{"compound": "NiTaSb", "space_group": "P6_3/mmc", "method": "r2SCAN+rVV10", "remark": "doubtful", "average DOS within approximately ±0.2 eV of the Fermi level [states/eV per atom]": 0.666}
{"compound": "Sc2LiNaTe4", "space_group": "I-4", "method": "HSE06", "calculated direct band gap [eV]": 2.996}